{"compound": "NbOBr3 (niobium oxytribromide)", "space_group": "P-42_1m, No. 113", "system": "at a temperature of 300 K", "method": "r2SCAN+rVV10", "lattice thermal conductivity [W/(m K)]": 2.1, "isotopically pure lattice thermal conductivity [W/(m K)]": 2.2, "lattice thermal conductivity in 100 nm grains [W/(m K)]": 1.9, "lattice thermal diffusivity [mm²/s]": 1.5, "isochoric heat capacity [MJ/(m³ K)]": 1.44, "heat capacity weighted anharmonic linewidth percent of frequency": 2.4}
{"compound": "FeAl(BO3)2", "space_group": "R-3", "system": "at 300 K", "method": "r2SCAN+U", "median free path (heat carriers) [nm]": 46, "median speed (heat carriers) [km/s]": 5.0, "median lifetime (heat carriers) [ps]": 7.8}
{"compound": "CdCON2H4Cl2", "space_group": "P-1, No. 2", "method": "r2SCAN+rVV10", "formation energy [eV per atom]": -0.82}
{"compound": "alpha-thorium pyrophosphate", "system": "holes", "method": "r2SCAN + spin-orbit coupling", "remark": "The holes are so heavy that they may hop rather than move in bands, which the calculation assumes", "Seebeck coefficient at 900 K (doping 1e+18 per cm³) [μV/K]": 861, "Seebeck coefficient at 900 K (doping 1e+19 per cm³) [μV/K]": 662, "Seebeck coefficient at 900 K (doping 1e+20 per cm³) [μV/K]": 464, "Seebeck coefficient at 900 K (doping 1e+21 per cm³) [μV/K]": 265}